Computed values

| Compound | Symmetry | System | Method | Remark | Result |
|---|---|---|---|---|---|
| InV2 | I4/mmm, No. 139 | +3% uniaxial deformation along [001], cell otherwise fixed | HSE06 | - | electronic DOS in a window of about ±0.2 eV centered on the Fermi energy 0.437 states/eV per atom; ⟨vF⟩ 5.547 10⁵ m/s; elastic strain energy 9.202 meV atom⁻¹; σ_uniaxial (tensile > 0) 5.899 GPa |
| SnV2Ti | Ama2, No. 40 | - | revTPSS | - | electronic DOS in a window of about ±0.2 eV centered on the Fermi energy 1.695 states/eV per atom |
| Au3Pt | Pmmm, No. 47 | - | TPSS | - | electronic DOS in a window of about ±0.2 eV centered on the Fermi energy 0.384 states/eV per atom; ⟨vF⟩ 7.538 10⁵ m/s |
| Al2Ag2La | I4/mmm, No. 139 | P = 1.5 GPa | r2SCAN | - | electronic DOS in a window of about ±0.2 eV centered on the Fermi energy 0.553 states/eV per atom |
| AuCo2Fe2Ti | Imm2, No. 44 | under biaxial strain of +2% in the (001) plane | r2SCAN | doubtful | electronic DOS in a window of about ±0.2 eV centered on the Fermi energy 0.607 states/eV per atom; spin polarization around the Fermi energy -34.41 %; max. atomic spin moment ms 2.849 Bohr magnetons; elastic strain energy 8.051 meV atom⁻¹; average in-plane normal stress (+ tensile, − compressive) 4.683 GPa |
| AlPd2ScSr | I-4m2, No. 119 | - | rVV10 | - | electronic DOS in a window of about ±0.2 eV centered on the Fermi energy 0.708 states/eV per atom |
| discandium carbide (Sc2C) | P-3m1, No. 164 | under biaxial strain of +1% in the (0001) plane | PBEsol | - | electronic DOS in a window of about ±0.2 eV centered on the Fermi energy 0.951 states/eV per atom; ⟨vF⟩ 2.086 10⁵ m/s; elastic strain energy 2.717 meV atom⁻¹; average in-plane normal stress (+ tensile, − compressive) 2.373 GPa |
| BiCdP | I212121, No. 24 | - | SCAN | - | electronic DOS in a window of about ±0.2 eV centered on the Fermi energy 0.027 states/eV per atom |